Simulation summary

Zr6CoZn2 (space group P-62m)
functional: DFT-r2SCAN
states at the Fermi level: 1.09 per eV per atom

Mn2SiSe4 (space group Pnma)
functional: DFT-r2SCAN
mean Bader basin volume (Mn): 12.8 Å³
mean Bader basin volume (Si): 8.6 Å³
mean Bader basin volume (Se): 31.6 Å³

Ba1 F1 H1 O1 (space group Pmn21)
functional: DFT-r2SCAN
distance to the next valence band: 0.00 eV

Ca3Ce2PuN6 (space group C2/m)
functional: DFT-r2SCAN
mean Bader basin volume (Ca): 12.6 Å³
mean Bader basin volume (Ce): 16.6 Å³
mean Bader basin volume (Pu): 16.9 Å³
mean Bader basin volume (N): 16.3 Å³